CaZrGeO5 (P-1, #2), Ta on the Zr site (Ta_{Zr}) (site 2 of 2), 1/4 substitution by AM05 → calculated largest eigenvalue gap in the neighborhood of the Fermi level 3.635 eV, calculated ε(lowest unoccupied) − ε(highest occupied) 0.000 eV